DFT-r2SCAN predicts that Sc4Nb2Ga3N3 in C2/c, #15 has a Sc 3d orbital occupancy per atom of 1.7, a centroid of the occupied Sc 3d PDOS (EF = 0) of -2.66 eV, a Nb 4d orbital occupancy per atom of 3.8, a centroid of the occupied Nb 4d PDOS (EF = 0) of -2.84 eV, a Ga 4s orbital occupancy per atom of 1.2 and a centroid of the occupied Ga 4s PDOS (EF = 0) of -6.13 eV.
DFT-r2SCAN gives Cs2LiAsO4 in Cmc21, #36 a Cs 5p orbital occupancy per atom of 5.9, a band center ε_5p − E_VBM of occupied Cs states of -6.49 eV, an As 4s orbital occupancy per atom of 0.5, a band center ε_4s − E_VBM of occupied As states of -7.42 eV, an As 4p orbital occupancy per atom of 1.2 and a band center ε_4p − E_VBM of occupied As states of -3.71 eV.
r2SCAN+U gives Mn2VF8 in I-42m, #121 a Mn 3d orbital occupancy per atom of 5.1, a band center ε_3d − E_VBM of occupied Mn states of -2.02 eV, a V 3d orbital occupancy per atom of 2.7, a band center ε_3d − E_VBM of occupied V states of -3.85 eV, a F 2p orbital occupancy per atom of 5.6 and a band center ε_2p − E_VBM of occupied F states of -4.48 eV.
DFT-r2SCAN predicts that Ca2Pd4GeSb3 in P-4m2, #115 has a Sb 5s orbital occupancy per atom of 1.6, a centroid of the occupied Sb 5s PDOS (EF = 0) of -9.85 eV, a Sb 5p orbital occupancy per atom of 3.7 and a centroid of the occupied Sb 5p PDOS (EF = 0) of -3.39 eV.
r2SCAN+rVV10 gives Tl6MnNbS8 in P-43m a Tl 6s orbital occupancy per atom of 1.8, a band center ε_6s − E_VBM of occupied Tl states of -5.09 eV, a Tl 6p orbital occupancy per atom of 1.0, a Mn 3d orbital occupancy per atom of 5.4, a band center ε_3d − E_VBM of occupied Mn states of -3.61 eV and a Nb 4d orbital occupancy per atom of 3.8.
DFT-r2SCAN gives Sc3Ti3In2 in Pm, #6 a Sc 3d orbital occupancy per atom of 1.9, a centroid of the occupied Sc 3d PDOS (EF = 0) of -1.32 eV, a Ti 3d orbital occupancy per atom of 2.8, a centroid of the occupied Ti 3d PDOS (EF = 0) of -1.10 eV, an In 5s orbital occupancy per atom of 1.2 and a centroid of the occupied In 5s PDOS (EF = 0) of -5.98 eV.
DFT-r2SCAN predicts that D023-VAl3 in I4/mmm has a V 3d orbital occupancy per atom of 4.2, a centroid of the occupied V 3d PDOS (EF = 0) of -1.83 eV, an Al 3p orbital occupancy per atom of 2.2 and a centroid of the occupied Al 3p PDOS (EF = 0) of -4.40 eV.
r2SCAN+rVV10 predicts that PSe in C2/m, #12 has a P 3p orbital occupancy per atom of 3.1, a Se 4p orbital occupancy per atom of 4.2 and a band center ε_4p − E_VBM of occupied Se states of -3.47 eV.
DFT-r2SCAN predicts that Ta3B2S in P63/mmc, #194 has a Ta 5d orbital occupancy per atom of 3.9, a centroid of the occupied Ta 5d PDOS (EF = 0) of -4.11 eV, a B 2p orbital occupancy per atom of 2.6, a centroid of the occupied B 2p PDOS (EF = 0) of -3.88 eV, a S 3p orbital occupancy per atom of 4.5 and a centroid of the occupied S 3p PDOS (EF = 0) of -6.30 eV.
DFT-r2SCAN predicts that BaTiPt in P4/nmm, #129 has a Ba 5p orbital occupancy per atom of 6.0, a centroid of the occupied Ba 5p PDOS (EF = 0) of -14.06 eV, a Ti 3d orbital occupancy per atom of 3.0, a centroid of the occupied Ti 3d PDOS (EF = 0) of -1.93 eV, a Pt 5d orbital occupancy per atom of 9.0 and a centroid of the occupied Pt 5d PDOS (EF = 0) of -3.92 eV.
DFT-r2SCAN gives La2Pt4Ge3As in P-4m2 an As 4p orbital occupancy per atom of 3.4 and a centroid of the occupied As 4p PDOS (EF = 0) of -4.56 eV.
DFT-r2SCAN gives TaNb2B6 in P6/mmm a Ta 5d orbital occupancy per atom of 3.9, a centroid of the occupied Ta 5d PDOS (EF = 0) of -4.88 eV, a Nb 4d orbital occupancy per atom of 4.1, a centroid of the occupied Nb 4d PDOS (EF = 0) of -4.61 eV, a B 2p orbital occupancy per atom of 2.5 and a centroid of the occupied B 2p PDOS (EF = 0) of -6.42 eV.
DFT-r2SCAN predicts that ordered ScIn1.5Ga1.5 in Pmmm, #47 has a Ga 4s orbital occupancy per atom of 1.2, a centroid of the occupied Ga 4s PDOS (EF = 0) of -6.10 eV, a Ga 4p orbital occupancy per atom of 2.1 and a centroid of the occupied Ga 4p PDOS (EF = 0) of -3.45 eV.
DFT-r2SCAN predicts that CoNi2CuN in P4/mmm has a Co 3d orbital occupancy per atom of 7.6, a centroid of the occupied Co 3d PDOS (EF = 0) of -2.75 eV, a Ni 3d orbital occupancy per atom of 8.8, a centroid of the occupied Ni 3d PDOS (EF = 0) of -2.00 eV, a Cu 3d orbital occupancy per atom of 9.8 and a centroid of the occupied Cu 3d PDOS (EF = 0) of -2.50 eV.
r2SCAN+U predicts that Zn2MnTaO6 in P1, #1 has an O 2p orbital occupancy per atom of 5.1 and a band center ε_2p − E_VBM of occupied O states of -3.36 eV.
r2SCAN+rVV10 predicts that Ni2PtTe6 in C2/m has a Ni 3d orbital occupancy per atom of 8.8, a centroid of the occupied Ni 3d PDOS (EF = 0) of -2.57 eV, a Pt 5d orbital occupancy per atom of 8.8, a centroid of the occupied Pt 5d PDOS (EF = 0) of -4.26 eV, a Te 5s orbital occupancy per atom of 1.9 and a centroid of the occupied Te 5s PDOS (EF = 0) of -11.86 eV.
DFT-r2SCAN gives YHfNi10 in Pmmm, #47 an Y 4d orbital occupancy per atom of 2.3, a centroid of the occupied Y 4d PDOS (EF = 0) of -2.80 eV, a Hf 5d orbital occupancy per atom of 3.0, a centroid of the occupied Hf 5d PDOS (EF = 0) of -3.01 eV, a Ni 3d orbital occupancy per atom of 8.8 and a centroid of the occupied Ni 3d PDOS (EF = 0) of -2.10 eV.
DFT-r2SCAN gives Ti3Ni4As4 in I-42m, #121 an As 4p orbital occupancy per atom of 4.0 and a band center ε_4p − E_VBM of occupied As states of -3.60 eV.
r2SCAN+rVV10 gives CsPdPS4 in I4/mcm, #140 a Cs 5p orbital occupancy per atom of 6.0, a band center ε_5p − E_VBM of occupied Cs states of -7.63 eV, a Pd 4d orbital occupancy per atom of 8.9, a band center ε_4d − E_VBM of occupied Pd states of -2.00 eV, a P 3p orbital occupancy per atom of 2.8 and a S 3p orbital occupancy per atom of 4.6.
DFT-r2SCAN predicts that V3W3B4 in Amm2 has a V 3d orbital occupancy per atom of 3.9, a centroid of the occupied V 3d PDOS (EF = 0) of -2.59 eV, a W 5d orbital occupancy per atom of 4.9, a centroid of the occupied W 5d PDOS (EF = 0) of -3.95 eV, a B 2p orbital occupancy per atom of 2.6 and a centroid of the occupied B 2p PDOS (EF = 0) of -4.83 eV.
r2SCAN+rVV10 gives CuAuTe in C2/m a Cu 3d orbital occupancy per atom of 9.7, a centroid of the occupied Cu 3d PDOS (EF = 0) of -2.96 eV, an Au 5d orbital occupancy per atom of 9.7, a centroid of the occupied Au 5d PDOS (EF = 0) of -4.90 eV, a Te 5s orbital occupancy per atom of 1.9 and a centroid of the occupied Te 5s PDOS (EF = 0) of -11.73 eV.
DFT-r2SCAN predicts that K3Pa2NpN6 in C2/m, #12 has a Np 6d orbital occupancy per atom of 1.8, a band center ε_6d − E_VBM of occupied Np states of -3.02 eV, a Np 5f orbital occupancy per atom of 3.7, a band center ε_5f − E_VBM of occupied Np states of -1.15 eV, a N 2p orbital occupancy per atom of 3.9 and a band center ε_2p − E_VBM of occupied N states of -2.38 eV.
DFT-r2SCAN predicts that Sc2Ta in C2/m, #12 has a Sc 3d orbital occupancy per atom of 1.8, a centroid of the occupied Sc 3d PDOS (EF = 0) of -1.16 eV, a Ta 5d orbital occupancy per atom of 4.2 and a centroid of the occupied Ta 5d PDOS (EF = 0) of -1.47 eV.
DFT-r2SCAN predicts that Mg2Rh3In3 in Immm, #71 has a Rh 4d orbital occupancy per atom of 8.6, a centroid of the occupied Rh 4d PDOS (EF = 0) of -2.33 eV, an In 5s orbital occupancy per atom of 1.1, a centroid of the occupied In 5s PDOS (EF = 0) of -6.61 eV, an In 5p orbital occupancy per atom of 2.3 and a centroid of the occupied In 5p PDOS (EF = 0) of -3.75 eV.